{"formula": "PtSnY2", "sg": "P2_1/m", "xc": "DFT-r2SCAN", "states at the Fermi level [per eV per atom]": 0.25}
{"formula": "Cu3Sr3Zn", "sg": "Cmcm", "xc": "DFT-r2SCAN", "resistivity times mean free path along worst axis [×10⁻¹⁶ Ω m²]": 58.2}
{"formula": "CmSF", "sg": "P4/nmm", "xc": "DFT-r2SCAN", "energy of formation [eV/atom]": -3.20}
{"formula": "CoCrTe2", "sg": "P21/c", "xc": "r2SCAN+rVV10", "mean Bader basin volume (Co) [Å³]": 13.1, "mean Bader basin volume (Cr) [Å³]": 12.4, "mean Bader basin volume (Te) [Å³]": 35.0}
{"formula": "Ir2Mg2Zn", "sg": "Immm", "xc": "DFT-r2SCAN", "mean Bader charge (Mg) [e]": 1.61, "mean Bader charge (Ir) [e]": -1.72, "mean Bader charge (Zn) [e]": 0.22}
{"formula": "MgCo4O8", "sg": "C2/m", "xc": "r2SCAN+U", "shear modulus [GPa]": 70.8, "Young's modulus [GPa]": 176, "Poisson ratio": 0.24, "density [g/cm³]": 4.91, "hydrostatic bulk modulus [GPa]": 99.9, "universal anisotropy index": 2.1}
{"formula": "Co2Pt3Ti4", "sg": "P-3m1", "xc": "DFT-r2SCAN", "mean Bader charge (Ti) [e]": 1.48, "mean Bader charge (Co) [e]": -0.38, "mean Bader charge (Pt) [e]": -1.72}
{"formula": "CeIr2Si", "sg": "I4_1/amd", "xc": "DFT-r2SCAN", "sizes of spin moments (with spin-orbit coupling, Ce) [μB]": 0.66}